According to r²SCAN, CsAuC2 [P4/mmm] has a cell length a of 4.786 Å and a lattice parameter c of 5.192 Å. At the PBEsol+D3(BJ) level, ordered Cd0.2Zn0.8S0.4Te0.6 [#160] shows a hole effective mass (harmonic mean over directions) of 0.220 m_e.